Calculated properties

When copper tin chloride (Cu2SnCl6) (space group R3, no. 146) (+3% biaxial strain in the (0001) plane, other dimensions held) is calculated with HSE06+D3(BJ), the minimum optical phonon frequency ω_min at the Γ point (imaginary modes negative) is 59.91 cm-1.
When scandium tantalum nitride (ScTaN2) (space group P63/mmc, no. 194) is calculated with HSE (remark: doubtful), the theoretical min. direct gap is 0.334 eV.
We ran GGA-PBEsol on intermetallic MgPd2In3 (space group P6/mmm, no. 191) and found that its V/N is 20.9 Å3/atom.
When intermetallic RuRh3 (space group Pmmm, no. 47) is calculated with HISS, the theoretical band gap is 0.00 eV.
When scandium indium tungsten nitride (ScInW2N6) (space group Pm, no. 6) is calculated with HSE, the theoretical min. direct gap is 2.606 eV.
When AlLa (space group Pm-3m) (on the lattice of MgLa) is calculated with GGA-PBEsol, the EPC constant λ is 0.213 and the electron mean free path (EMFP) at 300 K is 12.69 nm.
We ran GGA-PBEsol on intermetallic WNb2Mo3 (space group Cmmm, no. 65) (remark: without LO-TO splitting) and found that its highest phonon wavenumber at q = 0 (without LO–TO splitting) is 251 cm-1.
We ran GGA-PBEsol on manganese titanium fluoride (MnTiF6) (space group Fm-3m, no. 225) (+1% uniaxial strain along [111]) and found that its maximum site-projected spin moment is 4.306 Bohr magnetons, its E_strained − E_unstrained is 0.200 meV atom⁻¹ and its uniaxial tensile stress (negative in compression) is 0.419 GPa.
When CuAgGa2Br8 (space group C2) (at 1.5 GPa) is calculated with PET-OMAD-S (machine-learned potential), the V/N is 27.2 Å3/atom.
We ran r²SCAN+D3(BJ)-ATM on K2PdO2 (space group Cmc21) and found that its E_form is -1.22 eV/atom.
When intermetallic V2MnFe (space group Fm-3m, no. 225) is calculated with revTPSS, the V/N is 11.4 Å3/atom.
We ran r²SCAN on Cd2ZnSe3 (space group Cmc21) and found that its V/N is 26.7 Å3/atom.
When indium titanium aluminum antimonide (InTi2AlSb4) (space group R3m, no. 160) is calculated with r²SCAN+rVV10, the theoretical band gap is 0.00 eV.
When intermetallic Ag2HfZn3 (space group P4/mmm, no. 123) is calculated with r²SCAN, the calculated density is 10.06 g/cc, the mean NN distance is 2.751 Å, the cell length a is 3.035 Å, the c is 10.59 Å and the ⟨d⟩ from the Ag site to its 14 NNs is 2.927 Å.
When hexagonal La2O3 is calculated with DD-PBE0, the theoretical band gap is 5.71 eV. Experimentally, La2O3 (P-3m1) has a band gap of 5.4 eV.
We ran vdW-DF3-opt2 on Hg2Zn4S3Se3 (space group P3m1, no. 156) (+2% uniaxial strain along [0001]) and found that its V/N is 23.5 Å3/atom.
When Hf3SSe3Te2 (space group P3m1, no. 156) is calculated with r²SCAN, the density of states within about 0.2 eV of the Fermi energy is 0.151 states/eV per atom.
We ran GGA-PBEsol on Ga2AlP2As (space group P3m1, no. 156) and found that its hole conductivity effective mass (directional harmonic mean) is 0.227 m_e, its Voigt–Reuss–Hill shear modulus is 47.34 GPa, its isotropic Young's modulus in the Voigt–Reuss–Hill (VRH) scheme is 118.6 GPa, its single-crystal elastic constant C11 is 151.3 GPa and its single-crystal elastic constant C12 is 48.23 GPa.
We ran DFT-LDA on RbPdO6Br (space group P312) and found that its Voigt–Reuss–Hill shear modulus is 31.08 GPa, its isotropic Young's modulus in the Voigt–Reuss–Hill (VRH) scheme is 80.92 GPa, its single-crystal elastic constant C11 is 180.2 GPa, its single-crystal elastic constant C12 is 86.20 GPa and its single-crystal elastic constant C13 is 26.81 GPa.
When intermetallic Sr2Zn3 (space group Immm, no. 71) is calculated with r²SCAN, the V/N is 26.4 Å3/atom.
We ran r²SCAN on intermetallic RuZn2Pd (space group Cmmm, no. 65) and found that its V/N is 13.6 Å3/atom.
When rubidium niobium oxide (RbNbO3) (space group R3m, no. 160) is calculated with HSE, the theoretical min. direct gap is 4.574 eV.
We ran MACE-MPA-0 (machine-learned potential) on SnPbGe7Si (space group Cm, no. 8) and found that its Voigt–Reuss–Hill shear modulus is 26.56 GPa, its isotropic Young's modulus in the Voigt–Reuss–Hill (VRH) scheme is 68.93 GPa, its maximum zone-centre phonon frequency ω_max of the modelled cell is 315.2 cm-1, its mixing energy relative to Sn2Ge7Si and Pb2Ge7Si in the Cm structure is 0.591 meV atom⁻¹, its Poisson's ratio (Hill) is 0.298 and its polycrystalline longitudinal elastic wave velocity vl is 4.058 km/s.
We ran MACE-MPA-0 (machine-learned potential) on potassium lithium oxide (K5Li3O4) (space group P-43m, no. 215) and found that its E_form is -1.11 eV/atom.
When intermetallic MoCo2 (space group Fd-3m, no. 227) is calculated with GGA-PBEsol, the E_form is 0.00 eV/atom.
We ran GGA-PBEsol on zinc lead mercury sulfide (ZnPb2HgS4) (space group P-42m, no. 111) (remark: doubtful: the cell is unstable against strain in DFT) and found that its single-crystal elastic constant C11 is 53.13 GPa, its single-crystal elastic constant C12 is 44.70 GPa, its single-crystal elastic constant C13 is 47.80 GPa, its single-crystal elastic constant C33 is 72.13 GPa and its single-crystal elastic constant C44 is -33.96 GPa.
We ran HSE on Al5PAs2Sb2 (space group Imm2, no. 44) (remark: without LO-TO splitting) and found that its highest phonon wavenumber at q = 0 (without LO–TO splitting) is 414 cm-1.
When intermetallic ZnSnBi2 (space group I-42d, no. 122) is calculated with PET-OMat-S (machine-learned potential) (remark: without LO-TO splitting), the highest phonon wavenumber at q = 0 (without LO–TO splitting) is 160 cm-1.
We ran HISS on zirconium vanadium chromium germanide (Zr4V3CrGe4) (space group C2/m, no. 12) and found that its theoretical band gap is 0.00 eV.
When tantalum zirconium carbide (TaZrC) (space group P31m, no. 157) is calculated with r²SCAN, the phonon-limited in-plane resistivity ρab at 300 K is 120.8 μΩ cm, the c-axis resistivity due to electron-phonon scattering at 300 K is 120.3 μΩ cm, the EPC constant λ is 0.658 and the electron mean free path (EMFP) at 300 K is 2.173 nm.
When Hf2ZrCN2 (space group I4mm, no. 107) is calculated with PET-OMat-S (machine-learned potential), the single-crystal elastic constant C44 is 132.6 GPa, the Poisson's ratio (Hill) is 0.236, the polycrystalline longitudinal elastic wave velocity vl is 6.337 km/s, the vt (polycrystal) is 3.726 km/s and the Debye temperature from elastic constants is 535.3 K.
We ran r²SCAN on hafnium zirconium oxide (Hf5ZrO6) (space group P-6, no. 174) (+1.5% shear strain between [1-100] and [0001]) (remark: without LO-TO splitting) and found that its highest phonon wavenumber at q = 0 (without LO–TO splitting) is 552 cm-1.